Computed values

According to r2SCAN, a Mo6 V1(10-11) slab (space group R-3m, No. 166) (7.5 Å film) has a ⟨dNN⟩ of 2.559 Å, a film thickness measured between the outermost atomic centers of 6.471 Å and a shortest nearest-neighbor distance of 2.452 Å. According to r2SCAN, a Rh1 Si1 Ti1(100) slab (space group Pnma, No. 62) (6.2 Å film) has a ⟨dNN⟩ of 2.382 Å, a film thickness measured between the outermost atomic centers of 5.429 Å and a shortest nearest-neighbor distance of 2.328 Å.